DFT results

zircon-type HfSiO4, vacancy-aluminum pair (Vac(O)–Al(Si)), charge 0, Cs symmetry, local vibrational mode: the 2nd highest of 2, mainly a stretch of O-Al, in a phonon gap; r2SCAN (remark: its lab check passed, but had no case like this); ¹⁶O → ¹⁸O isotope shift of the harmonic frequency for an O atom 1.72 Å from the defect Al atom: -27.0 cm-1
wurtzite ZnO (P63mc), lithium-nitrogen pair (Li(i)–N(O)), charge 0, Cs symmetry, local vibrational mode: the highest of 6, shared by the defect's Li and N; r2SCAN (remark: its lab check passed, but had no case like this); isotopic shift in harmonic frequency on replacing the defect's ¹⁴N with ¹⁵N: -13.1 cm-1; harmonic isotope shift for ⁷Li → ⁶Li substitution at the defect Li site: 18.8 cm-1
ZrSiO4 (I41/amd), vacancy of Si next to interstitial H, charge -3, C1 but nearly Cs symmetry, local vibrational mode: the only one, mainly a stretch of O-H; r2SCAN; H→D isotope shift of the defect's harmonic vibrational frequency: -938.8 cm-1; harmonic H/D frequency ratio with the defect's H replaced by D: 1.373; ¹⁶O → ¹⁸O isotope shift of the harmonic frequency for an O atom 0.98 Å from the defect H atom: -11.3 cm-1
alpha-quartz GeO2 (P3121), yttrium-silicon pair (Y(Ge)–Si(Ge)), charge -1, C1 symmetry, local vibrational mode: the 7th highest of 7, in a phonon gap; r2SCAN (remark: its lab check passed, but had no case like this; the structure may be metastable in r2SCAN); change in harmonic wavenumber when the defect's silicon-28 atom is replaced by silicon-30: -1.8 cm-1
zinc-blende InP (F-43m), Be on In's site next to N on P's site, charge +2, Cs symmetry, local vibrational mode: the 5th highest of 9 found about its light atoms; r2SCAN; isotopic shift in harmonic frequency on replacing the defect's ¹⁴N with ¹⁵N: -1.9 cm-1
sapphire (Al2O3), oxygen-yttrium pair (O(i)–Y(Al)), charge 0, C1 symmetry, local vibrational mode: the highest of 2, mainly a stretch of O-O; r2SCAN (remark: its lab check passed, but had no case like this); harmonic ¹⁶O → ¹⁸O isotope shift for the defect O atom: -33.3 cm-1; harmonic ¹⁶O → ¹⁸O isotope shift for an O atom 1.42 Å from the defect O atom: -24.5 cm-1
4H-SiC (P63mc), P on Si's site next to vanadium (V, which isn't a vacancy) on Si's site, 4H polytype, charge +1, C1 symmetry, local vibrational mode: the only one, mostly of atoms other than the defect's P, in a phonon gap; r2SCAN (remark: its lab check passed, but had no case like this); ¹²C→¹³C isotope shift of the harmonic frequency for one C atom 1.79 Å from the defect's P: -15.4 cm-1
β-Ga2O3, lithium-beryllium pair (Li(i)–Be(Ga)), charge 0, at a 4-fold site of Ga, Cs symmetry, local vibrational mode: the 2nd highest of 2, shared by the defect's Li and Be; r2SCAN (remark: its lab check passed, but had no case like this); harmonic isotope shift for ⁷Li → ⁶Li substitution at the defect Li site: 25.1 cm-1
2H-MoS2 (P63/mmc), C on S's site next to C on S's site, 2H polytype, at the measured lattice, charge -2, D3h symmetry, local vibrational mode: the 2nd highest of 4, shared by the defect's C and C, 2-fold degenerate; r2SCAN; ¹²C→¹³C isotope shift of the harmonic frequency with both defect C atoms substituted: -24.8 cm-1
bixbyite In2O3, gallium-carbon pair (Ga(In)–C(O)), charge +4, C1 symmetry, local vibrational mode: the highest of 3 found about its light atoms, an asymmetric O-C-O stretch; r2SCAN (remark: its lab check passed, but had no case like this; the defect has a further local mode, which wasn't calculated); ¹²C→¹³C isotope shift of the harmonic frequency for the defect's C atom: -39.0 cm-1; ¹⁶O → ¹⁸O isotope shift of the harmonic frequency for an O atom 1.27 Å from the defect C atom: -15.0 cm-1
CuAu-I ordered InGaAs2 (P-4m2), S on As's site next to a vacancy of As, In and Ga in alternate (001) planes (the real alloy is mostly random), charge 0, C1 symmetry, local vibrational mode: the only one; r2SCAN (remark: may lie within the host's longitudinal optical band); harmonic isotope shift for ³²S → ³⁴S at the S atom of the defect: -5.0 cm-1
ZB GaAs, tin-silicon pair (Sn(Ga)–Si(As)), charge 0, C3v symmetry, local vibrational mode: the highest of 2, 2-fold degenerate; r2SCAN; change in harmonic wavenumber when the defect's silicon-28 atom is replaced by silicon-30: -10.6 cm-1
C-type Y2O3, hydrogen-hydrogen pair (H(i)–H(i)), charge 0, C1 symmetry, local vibrational mode: the 4th highest of 6; r2SCAN (remark: the structure may be metastable in r2SCAN); deuterium isotope shift of the vibrational frequency in the harmonic approximation (both defect H atoms replaced by D): -255.3 cm-1; harmonic isotopic frequency ratio ω_H/ωD (D substituted at both H sites of the defect): 1.362
α-GaN, fluorine-beryllium pair (F(i)–Be(Ga)), charge 0, C1 symmetry, local vibrational mode: the highest of 5; r2SCAN (remark: may lie within the host's longitudinal optical band); harmonic wavenumber shift Δν for ¹⁵N-for-¹⁴N substitution at one nitrogen atom 1.80 Å from the defect's beryllium: -11.3 cm-1
ordered Hf0.5Zr0.5O2 (Pc), nitrogen-aluminum pair (N(O)–Al(Hf)), polar orthorhombic phase, Hf and Zr in alternate (001) planes, charge +3, at a 3-fold site of O, C1 symmetry, local vibrational mode: the highest of 2; r2SCAN (remark: its lab check passed, but had no case like this); isotopic shift in harmonic frequency on replacing the defect's ¹⁴N with ¹⁵N: -22.6 cm-1
rhombohedral AlLaO3, nitrogen-nitrogen pair (N(O)–N(O)), charge 0, C1 symmetry, local vibrational mode: the only one found about its light atoms; r2SCAN (remark: its lab check passed, but had no case like this); change in harmonic vibrational wavenumber upon ¹⁵N labeling of both ¹⁴N atoms in the defect: -6.5 cm-1